Computed values

Q: What does PBEsol give for Nb1 Ni1 (space group #11)?
A: The average distance from the Nb site to its 14 nearest neighbors is 2.837 angstrom.